| Formula | Symmetry | System | Theory | Remark | Result |
|---|---|---|---|---|---|
| O6 Ra1 Sb2 | P3̄1m | - | HSEsol | doubtful | hole mass (harmonic mean over directions) 1.653 m_e |
| Au8CuSn2 | C2/m | - | HSEsol | - | density of states within about 0.4 eV of the Fermi level 0.266 states/eV per atom |
| Pb1 Sn1 Te2(112̄0) | R3̄m | 6.7 Å thin film | HSE06 | doubtful: it includes the strain energy of another functional's geometry | surface energy 0.44 J/m2 |
| Sc2RuCo | P4/mmm | (110) surface, 11.1 Å film | HISS | - | work function 3.68 eV |
| 15R-SiC | R3m | Ru substituting for Si (site 2 of 5), 1 in 20 | PBEsol+DMFT | - | largest lasting moment of a d shell in the paramagnet 0.000 μB; largest instantaneous moment of a d shell 1.396 μB |
| orthorhombic Sb2Se3 | Pnma | I substituting for Se (3-fold site), 1 in 24 | LDA | doubtful: it includes the strain energy of another functional's geometry | substitution energy -0.03 eV |
| Ca1 N6 Zr5(010) | C2/m | 9.7 Å thin film | HSE06 | - | calculated band gap 0.00 eV |
| Ba5 O14 V5 | P3̄m1 | F-on-O substitution (2-fold site), on 1 of 14 sublattice sites | LDA | doubtful: it includes the strain energy of another functional's geometry | substitution energy 0.44 eV |